Computed values

1. unpassivated (110) face of rutile-structured GeO2, ordered monolayer of the carboxylic acid C7H6O2 (R-COOH → RCOO* + H*, R = phenyl, H* on a surface anion), Γ = 4.2 molecules nm⁻², 3/cell: rev-vdW-DF2 (remark: sensitive to the slab's thickness) mean number of bonds to the surface 1.33 per molecule, mean bond length from the molecule's O to the surface's Ge 2.00 Å
2. bare (10-10) surface of AlN, ordered monolayer of the thiol C12H10S (R-SH → RS* + H*, R = biphenyl-4-yl, H* on a surface anion), Γ = 2.59 molecules nm⁻², 2/cell: rev-vdW-DF2 mean number of bonds to the surface 1.5 per molecule, mean bond length from the molecule's S to the surface's Al 2.27 Å, bond length from the molecule's C to the surface's Al 2.31 Å
3. bare (0001)-oriented ruthenium surface, ordered monolayer of the phosphonic acid C6H2F5O3P (R-PO(OH)2 → RPO3H* + ½ H2, R = pentafluorophenyl), Γ = 3.17 molecules nm⁻², 2/cell: rev-vdW-DF2 mean number of bonds to the surface 3 per molecule, mean bond length from the molecule's O to the surface's Ru 2.24 Å
4. bare monoclinic ZrO2(-111), ordered monolayer of the phosphonic acid C6H2F5O3P (R-PO(OH)2 → RPO3H* + H*, R = pentafluorophenyl, H* on a surface anion), 2.25 molecules per nm², 1 per cell: rev-vdW-DF2 (remark: protons moved, so the layer isn't quite the equation's product) mean number of bonds to the surface 3 per molecule, mean bond length from the molecule's O to the surface's Zr 2.19 Å
5. bare (111)-oriented platinum surface, ordered monolayer of the phosphonic acid C7H9O3P (R-PO(OH)2 → RPO3H* + ½ H2, R = benzyl), Γ = 4.28 molecules nm⁻², 2/cell: rev-vdW-DF2 mean number of bonds to the surface 2 per molecule, mean bond length from the molecule's O to the surface's Pt 2.17 Å
6. bare (0001)-oriented rhenium surface, ordered monolayer of the carboxylic acid C7H6O2 (R-COOH → RCOO* + ½ H2, R = phenyl), Γ = 5.08 molecules nm⁻², 2/cell: rev-vdW-DF2 mean number of bonds to the surface 2 per molecule, mean bond length from the molecule's O to the surface's Re 2.13 Å
7. bare (111)-oriented aluminum surface, ordered monolayer of the alkyne C8H6 (R-C≡CH → RCC* + ½ H2, R = phenyl), Γ = 3.63 molecules nm⁻², 1/cell: rev-vdW-DF2 mean number of bonds to the surface 3 per molecule, mean bond length from the molecule's C to the surface's Al 2.22 Å
8. uncovered (10-10) surface of hexagonal wurtzite-type ZnO, ordered monolayer of the thiol C2H6S (R-SH → RS* + H*, R = ethyl, H* on a surface anion), Γ = 4.47 molecules nm⁻², 3/cell: rev-vdW-DF2 mean number of bonds to the surface 1.67 per molecule, mean bond length from the molecule's S to the surface's Zn 2.41 Å
9. bare (111)-oriented rhodium surface, ordered monolayer of the thiol C2H6S (R-SH → RS* + ½ H2, R = ethyl), Γ = 5.36 molecules nm⁻², 1/cell: rev-vdW-DF2 mean number of bonds to the surface 3 per molecule, mean bond length from the molecule's S to the surface's Rh 2.48 Å
10. bare (100)-oriented copper surface, ordered monolayer of the amine C6H7N (R-NH2 → RNH2*, R = phenyl), Γ = 4.51 molecules nm⁻², 2/cell: rev-vdW-DF2 (remark: not every molecule is bonded to the surface) mean number of bonds to the surface 0.5 per molecule, bond length from the molecule's N to the surface's Cu 2.18 Å
11. α-Al2O3 (surface orientation (0001), no adsorbates), ordered monolayer of the phosphonic acid C7H9O3P (R-PO(OH)2 → RPO3H* + H*, R = benzyl, H* on a surface anion), Γ = 5.11 molecules nm⁻², 2/cell: rev-vdW-DF2 (remark: protons moved, so the layer isn't quite the equation's product; the molecules pull a cation off the surface, and may etch it) mean number of bonds to the surface 3 per molecule, mean bond length from the molecule's O to the surface's Al 1.86 Å